Calculated properties

[DD-r²SCANH] Mg2OS (Pmmn): Eg^dir − Eg (DD-r2SCANH) = 0.01 eV
[DD-r²SCANH] Heusler Fe2VAl: Eg^dir − Eg (DD-r2SCANH) = 0.31 eV
[DD-r²SCANH] CaBeF4 (I41/a): Eg^dir − Eg (DD-r2SCANH) = 0.02 eV
[DD-r²SCANH with spin-orbit coupling] Cs4TeI2 (Cmmm, no. 65): Eg^dir − Eg (DD-r2SCANH) = 0.09 eV
[DD-r²SCANH with spin-orbit coupling] MgMo2O7 (P2_1, no. 4): Eg^dir − Eg (DD-r2SCANH) = 0.04 eV
[DD-r²SCANH with spin-orbit coupling] Cu2ZnHfTe4 (P-42m, no. 111): Eg^dir − Eg (DD-r2SCANH) = 0.15 eV
[DD-r²SCANH with spin-orbit coupling] CsSbP2S6 (P3, no. 143): Eg^dir − Eg (DD-r2SCANH) = 0.42 eV
[DD-r²SCANH with spin-orbit coupling] ZnGa2SnN4 (I-4, no. 82): Eg^dir − Eg (DD-r2SCANH) = 0.00 eV